Computed values

orthorhombic MgCu2O4 in Pmna was studied in HSE06, where its computed smallest direct gap equals 2.452 eV.

monoclinic VBiO5 in C2/c was studied in PBEsol, where its computed smallest direct gap equals 0.925 eV.